Compound  Space group  Case  Functional  Remark  Formation energy [eV]
HfGeO4  I41/a  neutral O vacancy, 24-atom cell, from the pure elements  LDA  doubtful: it includes the strain energy of another functional's geometry  4.61